Formula	System	Theory	Remark	Distance from the Fe atom to its nearest neighbour, S (charge 0) [Å]	Displacement of the Fe atom from the lattice site (charge 0) [Å]	Distance from the Fe atom to its nearest neighbour, S (charge -1) [Å]	Displacement of the Fe atom from the lattice site (charge -1) [Å]
1T-hafnium(IV) sulfide	Fe$_{Hf}$	hybrid DFT (HSE06)	this charge state isn't settled	2.35	0.01	2.49	0.00